Compound  Case  Theory  Remark  Result
amorphous TiO2  reaction Ti-O + H2 → Ti-H + H-O of one molecule with one Ti-O bond, at one 1.83 Å bond picked for a low transition state, with the attacked Ti bonded to 6 O, and the leaving O to 2 Ti at an angle of 146° to the bond, with the molecule beside it, before it reacts  r2SCAN+rVV10  a learned potential made the glass  Bader charge on Ti at the site of attack 2.32 e; Bader charge q(O) of the leaving atom -1.08 e; net Bader charge on the reacting molecule's attacking H 0.00 e; Bader charge of the transferred hydrogen -0.01 e
a-SrTiO₃  reaction Ti-O + H2O → Ti-OH + H-O of one molecule with one Ti-O bond, at one 1.78 Å bond picked as typical, with the attacked Ti bonded to 4 O, and the leaving O to 1 Ti and 3 Sr at angles of 99°, 108° and 133° to the bond, before the molecule comes  r2SCAN+rVV10  a learned potential made the glass  Bader charge on Ti at the site of attack 2.15 e; Bader charge q(O) of the leaving atom -1.27 e